Computed values

At the r2SCAN+rVV10 level, an unsupported (010) nanosheet comprising 6 cationic layers of orthorhombic Pca21-Hf₀.₅Zr₀.₅O₂ (polarized along c, alternating planes of hafnium and zirconium, 1 oxygen per 27 Å² of each face exchanged for 2 chlorine apiece) (remark: not checked against measurements) shows a polar displacement in the film's middle as a share of the bulk's (along the bulk's direction) of 104 %, a polar displacement of the cations relative to the anions in the film's middle (in-plane magnitude) of 0.300 Å and a polar displacement of the cations relative to the anions in the film's middle (out-of-plane magnitude) of 0.000 Å.